r²SCAN+D3(BJ)-ATM gives glaserite-type K₃LuV₂O₈ a formation energy from the elements of -2.82 eV per atom. DFT (PBEsol) gives FeCo₃Mn₄ [Im-3m] a magnetization M of 1.86 μB/atom. PET-OMat-S+D3(BJ) (machine-learned potential) predicts that CaO (+2% biaxial strain in the (110) plane, other dimensions held) has a frequency of the lowest Γ-point optical mode (negative values denote imaginary frequencies) of 232.5 cm-1. optB86b-vdW predicts that NbCo2B2 [Fmmm] has a DOS near EF (about ±0.4 eV) of 0.652 states/eV per atom.